r2SCAN meta-GGA predicts that tetragonal Pu2N2Te (space group I4/mmm) has a magnetic moment of 1.60 μB per atom.

r2SCAN meta-GGA predicts that monoclinic Zn3Pd2Mg2 (space group C2/m) has a quadrupole coupling size (Pd) of 100 MHz and a highest NQR line (Pd) of 29.0 MHz.